Within ωB97M-V//r²SCAN+rVV10, the reaction Si3H8(g) + H* → SiH3* + Si2H6(g) (exchange with a surface group; the molecule's Si atom gives one of its own H atoms to the leaving group, and takes the surface's) at a surface Si atom on Si(110) surface with H termination (1.25 nm² cell) (remark: not checked against measurements) is found to have an activation energy from the adsorbed state of 1.76 eV, a ΔE<sub>TS</sub> with reactants at infinite separation as reference of 1.33 eV, a backward barrier from the adsorbed products of 1.79 eV and an E<sub>a</sub>,overall incl. desorption (largest energy increase from any state to a later one) of 1.86 eV.

Within r²SCAN+rVV10, polar orthorhombic HfO<sub>2</sub> (space group 29) with cation-site In at 6.25% and compensating O vacancies on 1.56% of the O sublattice (stress-free, one quasi-random Hf30In2O63 cell, single domain, axis 1 the long one and 3 along the polarization as counted from fluorite) (remark: not checked against measurements) is found to have an elastic constant C<sub>11</sub> of 393 GPa, an elastic constant C<sub>22</sub> of 405 GPa, an elastic constant C<sub>33</sub> of 406 GPa, an elastic constant C<sub>23</sub> of 136 GPa, an elastic constant C<sub>13</sub> of 121 GPa and an elastic constant C<sub>12</sub> of 156 GPa.

Within r²SCAN+rVV10 + harmonic transition-state theory on rescaled r²SCAN geometries and vibrations, oxygen diffusing interstitially in hexagonal Zr (zirconium) in P6<sub>3</sub>/mmc, #194 (in the fastest direction, nearly isotropic, under 1 bar each of H2O and H2, as if the solution stayed dilute and no compound formed) (remark: the same calculation in r2SCAN missed its lab check on diffusivities; beyond the dilute limit, so only a formal value) is found to have a log₁₀ of the permeability Φ (atoms m⁻¹ s⁻¹) at 100 °C of 44.5, a log₁₀ of the permeability Φ (atoms m⁻¹ s⁻¹) at 400 °C of 33.8 and a log₁₀ of the permeability Φ (atoms m⁻¹ s⁻¹) at 800 °C of 29.0.

Within r²SCAN+rVV10, polar orthorhombic Hf<sub>0.5</sub>Zr<sub>0.5</sub>O<sub>2</sub> (space group 29) with cation-site Ca at 3.12% and compensating O vacancies on 1.56% of the O sublattice ((001) film at -2% biaxial strain, one quasi-random Zr16Hf15CaO63 cell, uniform polarization reversal through the tetragonal structure) is found to have an average anion displacement relative to the cations of 0.555 Å and an average dynamical charge per anion along the switching path of -2.04 e.